First-principles data

[DFT (r2SCAN)] monoclinic BaIrO3 (C2/m): abs. cross section per particle volume (small sphere in water, 400–700 nm) = 8.1 μm²/μm³, abs. cross section per particle volume (small sphere in water, 700–1350 nm) = 7.3 μm²/μm³
[DFT (r2SCAN)] AcMnOTe2 (C2/m): volume magnetization μ0M = 0.39 T, degree of spin polarisation at the Fermi energy = 69 %
[r2SCAN+SOC] rubidium lithium scandium bromide RbLi2ScBr6 (R-3): spin splitting of the valence band = 0.00 meV, valence-band spin-splitting coefficient α = 0.00 eV Å, conduction-electron spin splitting = 0.00 meV, spin-splitting parameter α of the conduction band = 0.00 eV Å
[r2SCAN shifted to the HSE06 gap] barium holmium tungsten oxide Ba3Ho2WO9 (P-3m1): refractive index n (λ → ∞) = 2.04, optical permittivity ε_opt = 4.17, n(589 nm) = 2.09, Δn(λ → ∞) = 0.003, birefringence (λ = 589 nm) = 0.004, Abbe number (νd) = 28